Task: estimate the revTPSS result for rhombohedral Ge3 Pb3 Si2 [R3m] (remark: doubtful: it includes the strain energy of another functional's geometry).
Answer: E$_f$ 0.29 eV per atom

Task: estimate the SCAN+rVV10 result for tetragonal Ge1 Mg1 Mn1 [I4mm].
Answer: E$_f$ 0.00 eV per atom

Q: What does DFT (PBEsol) give for orthorhombic Ir1 Mo4 Ni1 Pt2 [Amm2]?
A: The E$_f$ is -0.14 eV per atom.

Task: estimate the r2SCAN meta-GGA result for tetragonal Cu2 In1 Sb1 [P4/mmm].
Answer: E$_f$ 0.21 eV per atom